Computed values

Te2Se (P63mc) by HSE06+D3(BJ) -> average electron effective mass 0.12 mₑ
Cs2PbCl6 (P-3m1) by OFR2 -> average electron effective mass 0.77 mₑ
orthorhombic Lu2S2Te (Immm, #71) by HISS -> average electron effective mass 0.34 mₑ
YScVAsO8 (I-4m2) by r2SCAN -> average electron effective mass 2.31 mₑ
monoclinic Ag2SiTe3 (P2_1/c, #14) by PBEsol -> average electron effective mass 0.50 mₑ
trigonal LiRhSe2 (P-3m1, #164) by PBEsol (remark: doubtful) -> average electron effective mass 0.25 mₑ
tetragonal Mg2AgGaSe4 (I-42m, #121) by r2SCAN -> average electron effective mass 0.17 mₑ
rhombohedral ordered Zn0.75Cd0.25O2 (R-3, #148) by PBEsol -> average electron effective mass 1.36 mₑ